{"formula": "Sc6BiAs3P2", "sg": "C2/m", "xc": "DFT (r2SCAN)", "ε2 at 0.5 eV excluding the intraband (Drude) term": 7.8, "ε2 at 0.75 eV excluding the intraband (Drude) term": 5.2, "ε2 at 1 eV excluding the intraband (Drude) term": 9.9, "ε2 at 1.25 eV excluding the intraband (Drude) term": 14, "ε2 at 1.5 eV excluding the intraband (Drude) term": 14, "ε2 at 2 eV excluding the intraband (Drude) term": 14}
{"formula": "Sc4MgZnAl2", "sg": "R-3m", "xc": "DFT (r2SCAN)", "elastic tensor component C11 [GPa]": 165, "elastic tensor component C12 [GPa]": 40.6, "elastic tensor component C13 [GPa]": 17.7, "elastic tensor component C33 [GPa]": 188, "elastic tensor component C44 [GPa]": 42.1, "elastic tensor component C14 [GPa]": -26.9}
{"formula": "Rb6HCl2F3", "sg": "C2/m", "xc": "r2SCAN+rVV10", "average electron effective mass [m0]": 1.30}
{"formula": "CsCuMn2I8", "sg": "P-3", "xc": "r2SCAN+U+rVV10", "average QTAIM charge of Cs [e]": 0.83, "average QTAIM charge of Cu [e]": 0.62, "average QTAIM charge of Mn [e]": 1.15, "average QTAIM charge of I [e]": -0.47}
{"formula": "ZrZn11", "sg": "I41/amd", "xc": "DFT (r2SCAN)", "average QTAIM charge of Zr [e]": 1.44, "average QTAIM charge of Zn [e]": -0.13}
{"formula": "Pb2ThF8", "sg": "C2/m", "xc": "r2SCAN+rVV10", "EFG Vzz (Pb) [×10²¹ V/m²]": 12.2, "EFG asymmetry parameter η at the Pb site": 0.97, "EFG Vzz (Th) [×10²¹ V/m²]": -21.8, "EFG asymmetry parameter η at the Th site": 0.48, "magnitude of the Th quadrupole coupling constant [MHz]": 1639, "highest-frequency Th NQR line [MHz]": 472}
{"formula": "BaIr2GeAs", "sg": "I4mm", "xc": "DFT (r2SCAN)", "remark": "metallic, and in good metals electrons carry most of the heat", "B/G": 1.87, "compressional wave velocity [km/s]": 3.84, "sound velocity vT (shear mode) [km/s]": 2.15, "Debye-averaged speed of sound [km/s]": 2.39, "Debye temperature [K]": 255, "amorphous limit of the lattice thermal conductivity [W/(m K)]": 0.58}
{"formula": "VCr2Si", "sg": "Ama2", "xc": "DFT (r2SCAN)", "V 3d orbital occupancy per atom": 4.0, "EF-referenced center of mass of the occupied V 3d partial DOS [eV]": -2.15, "Cr 3d orbital occupancy per atom": 5.3, "EF-referenced center of mass of the occupied Cr 3d partial DOS [eV]": -2.20, "Si 3p orbital occupancy per atom": 3.0, "EF-referenced center of mass of the occupied Si 3p partial DOS [eV]": -4.17}
{"formula": "Rb3GdI6", "sg": "C2", "xc": "r2SCAN+rVV10", "valence band edge splitting ΔEv between spin channels [eV]": 0.03, "spin splitting between the conduction band edges [eV]": 0.91}
{"formula": "SrNiRu2O8", "sg": "C2/m", "xc": "r2SCAN+U shifted to the HSE06 gap", "n (λ = 589 nm, E at 23° to a)": 2.28, "refractive index along the b axis at 589 nm": 2.44, "refractive index at 589 nm at 27° to the c axis": 2.45}
{"formula": "Y2ScIn3", "sg": "P4/mmm", "xc": "DFT (r2SCAN)", "ε2 at 3 eV excluding the intraband (Drude) term": 12, "ε2 at 5 eV excluding the intraband (Drude) term": 7.2}
{"formula": "RbKSnS3", "sg": "P-1", "xc": "r2SCAN+rVV10", "energy spacing of the two uppermost valence bands [eV]": 0.02}
{"formula": "Ba2NbSbO6", "sg": "Pmmn", "xc": "r2SCAN shifted to the HSE06 gap", "direct absorption edge (α = 1 μm⁻¹) [eV]": 3.75, "calculated E_onset − Eg [eV]": 0.59, "direct absorption edge (α = 10 μm⁻¹) [eV]": 3.91, "α at 589 nm (direct transitions only) [per μm]": 0.00, "photovoltaic efficiency limit of a 0.5 μm film from direct optical transitions [%]": 0.4}
{"formula": "Tb4MgIr", "sg": "F-43m", "xc": "DFT (r2SCAN)", "N(EF) including spin-orbit coupling [per eV per atom]": 0.78}
{"formula": "CaZnP14", "sg": "Pnma", "xc": "DFT (r2SCAN)", "cell volume per atom [A^3/atom]": 20.5}
{"formula": "CuCdPtO4", "sg": "Imma", "xc": "r2SCAN+U", "shortest Cu–O distance [Å]": 1.99, "shortest Pt–O distance [Å]": 2.02, "shortest Cd–O distance [Å]": 2.17}
{"formula": "CaMg5Ag6", "sg": "Immm", "xc": "DFT (r2SCAN)", "lightness in the CIE L*a*b* color space": 94, "CIE a*": -1, "CIELAB b*": 1, "C*ab": 2}
{"formula": "AcZnAsO", "sg": "P4/nmm", "xc": "hybrid DFT (HSE06)", "calculated Eg (direct) [eV]": 1.10, "bandgap calculated with spin–orbit coupling (SOC) [eV]": 0.95, "calculated minimum direct band gap with spin-orbit coupling [eV]": 0.95}
{"formula": "La4SnSb2Te", "sg": "I-4m2", "xc": "r2SCAN+rVV10", "optical absorption per unit volume of a small spherical particle in water between 400 and 700 nm [μm²/μm³]": 13, "optical absorption per unit volume of a small spherical particle in water between 700 and 1350 nm [μm²/μm³]": 6.8}
{"formula": "Zr2V3Si4", "sg": "P21/c", "xc": "DFT (r2SCAN)", "shear modulus [GPa]": 123, "Young's modulus of elasticity [GPa]": 299, "Poisson ratio": 0.22, "calculated density [g/cm^3]": 5.55, "bulk modulus (K) [GPa]": 176, "elastic anisotropy (universal index)": 0.10}
{"formula": "C10H6N2O4Se2", "sg": "P21/c", "xc": "r2SCAN+rVV10", "hole mass along the b-axis [m0]": 3.8, "mh* (14° from a) [m0]": 40}
{"formula": "YMg3Ag2", "sg": "P6/mmm", "xc": "DFT (r2SCAN)", "remark": "metallic, and in good metals electrons carry most of the heat", "B/G": 2.01, "compressional wave velocity [km/s]": 4.50, "sound velocity vT (shear mode) [km/s]": 2.46, "Debye-averaged speed of sound [km/s]": 2.75, "Debye temperature [K]": 293, "amorphous limit of the lattice thermal conductivity [W/(m K)]": 0.68}
{"formula": "CaMg2MoN4", "sg": "Pmn21", "xc": "r2SCAN shifted to the HSE06 gap", "direct absorption edge (α = 1 μm⁻¹) [eV]": 4.29, "calculated E_onset − Eg [eV]": 0.16, "direct absorption edge (α = 10 μm⁻¹) [eV]": 4.31, "α at 589 nm (direct transitions only) [per μm]": 0.00, "photovoltaic efficiency limit of a 0.5 μm film from direct optical transitions [%]": 0.0}
{"formula": "LaAgSe2", "sg": "R-3m", "xc": "r2SCAN+rVV10 shifted to the HSE06 gap", "ordinary refractive index at 589 nm": 3.11, "nc(589 nm)": 2.88}